DFT results

Compound; Case; Method; Remark; Result
amorphous 3:1:1 indium-gallium-zinc oxide; "In atom (neighbours O at 2.05, 2.10, 2.15, 2.22 and 2.22 Å; nearest metal Ga at 3.15 Å; 4.66 Å from the defect) at an O vacancy (charge +1; the missing O was bonded to 4 In; nearest metals In at 2.1 Å, In at 2.2 Å, In at 2.5 Å, In at 2.6 Å and In at 3.6 Å)"; r2SCAN meta-GGA; "a learned potential made the glass; the structure isn't a minimum in HSE06; this form is never the stable one in HSE06"; "net s spin on the atom (in its PAW sphere) 0.004 electrons; net p spin on the atom (in its PAW sphere) 0.005 electrons; net d spin on the atom (in its PAW sphere) 0.001 electrons"
H3O⁺-mediated Ga–As bond hydrolysis in Ga(OH)2(H2O)–AsH2 (GaAs cluster model) in aqueous solution; 3 extra explicit H2O, [etchant] = 1 M, hydrolysis pathway; r²SCAN-D4/SMD//B3LYP-D4; "this method missed its lab check; in ωB97M-V/SMD it lies below a neighboring minimum, so is no barrier from that side; includes the metal's uptake of water; the metal may hold too few waters"; Gibbs energy of the second transition state relative to the separated reactants (Ga-As breaks, 25 °C) 3.8 kJ/mol
AlN (wurtzite), Mg content 4.17% and Ta content 2.08% of cation sites; cell and ions relaxed to zero stress, single Al45Mg2TaN48 SQS cell; HSE06 hybrid DFT; this method missed its lab check; calculated band gap (counting any defect levels) 4.38 eV
CH2CN/δ-Ni2Si(100) (Ni-terminated, axes b < a < c); -; optB88-vdW//rev-vdW-DF2; the same calculation in rev-vdW-DF2 missed its lab check; formation energy (against CH4(g), NH3(g) and H2(g)) 2.49 eV
atomic O adsorbed on amorphous Al2O3 with 7.2 F per nm²; coverage 0.90 per nm²; r²SCAN+rVV10; "one small patch, and a learned potential made the glass; the surface is metastable, as it has a lower form; a bond of the surface opens"; "shortest bond from adsorbate O to surface Al 1.83 Å; shortest bond from adsorbate O to surface O 1.48 Å"
tetragonal PbTiO3(001) thin film (space group P4mm) with platinum (001) top and bottom electrodes shorted together; 17 cation planes thick, ending in TiO2, fcc Pt strained to fit the film, abrupt single-domain model, with Nb in place of all the outermost cations at its top interface, polarized toward the top interface, at the interface that the polarization points toward; r²SCAN+rVV10; not checked against measurements; "distance from the film's outermost cations to the electrode's first plane 2.12 Å; buckling of the electrode's first plane 0.00 Å; Bader charge of the nearer half of the electrode -3.82 e/nm²; mean Bader charge of the film's outermost O -1.20 e; greatest height of the film's O beyond its outermost cations -0.68 Å"
a-Si3N4 with 4.3 NH2/nm² and 4.3 NH/nm²; "reaction iPrOH → OiPr* + H* (by O-H scission, opening one of the surface's Si-N bonds; iPrOH = isopropanol), at a gas pressure of 10 Pa, in a 1.16 nm² simulation cell"; transition-state theory on optB88-vdW//r²SCAN+rVV10; "r2SCAN+rVV10 missed its lab check on sticking probabilities; its edge-sharing tetrahedra may be unusually reactive; one patch of a glass that a learned potential made; the slab has a lower form"; "Arrhenius activation energy of the reaction from the adsorbed state (250 °C) 1.24 eV; log10 of the rate constant of the reaction from the adsorbed state in s⁻¹ (250 °C) -0.2; log10 of the reverse rate constant in s⁻¹ (250 °C) -2.0; log10 of the forward rate per site in s⁻¹, ignoring the reverse reaction (250 °C) -4.5"
otherwise hydrogen-terminated Si(001) 2x1 surface; "reaction SiH3Cl(g) → SiH3* + Cl* (dissociative adsorption; SiH3 goes to the Ge atom and Cl to the Si atom) at the two atoms of one dimer (bare Si and bare Ge), cell cross-section 2.36 nm² parallel to the surface"; rev-vdW-DF2//r²SCAN+rVV10; r2SCAN+rVV10 missed its lab check on barriers; "activation barrier (from the adsorbed state) 0.26 eV; transition-state energy (relative to the separated reactants) -0.16 eV; reverse barrier 1.79 eV; overall barrier (largest rise from any state to a later one) 0.26 eV"
gaseous NiH(NH2)Cl2; -; ωB97X-V; "spin-contaminated; a species has a lower, rearranged form"; dipole moment 2.46 D
gas-phase reaction MoF4(OH) → MoF3(OH) + F; -; ωB97M(2)//PBE0-D3(BJ); -; bond dissociation enthalpy at 298 K 426.1 kJ/mol
Sc in place of Al paired with Sc in place of Al at the 180° domain wall on (10-10) in wurtzite AlN; the zigzag inversion boundary IDB*, charge 0, defect at (0.333, 0.667, 0) and (-0.333, 0.333, 0.5) of the non-polar parent's cell, one defect per 93 Å² of wall, wall moving held flat; LDA on r²SCAN+rVV10 geometries; not checked against measurements; "highest overall climb for the wall to pass the defect (easier direction) 3.094 eV; highest overall climb for the wall to pass the defect (harder direction) 3.096 eV; barrier for the same area of wall without the defect 2.976 eV"
aqueous-phase hydrolysis of the In-P linkage by water in the In(OH)2(H2O)-PH2 cluster representing InP; hydrolysis in pure water, 2 additional explicit water molecules; LC-ωPBE-D3(BJ)/SMD//B3LYP-D4; "this method missed its lab check; the metal has fewer neighbors than in many solids, so may react far more easily than its film; the metal may hold too few waters; ωB97M-V's barriers on metals are below measured ones"; "Gibbs energy barrier at 25 °C (largest rise from the reactants or any minimum reached first) 78.4 kJ/mol; log10 of the Eyring rate per bond in s⁻¹ (25 °C, in pure water) -0.9"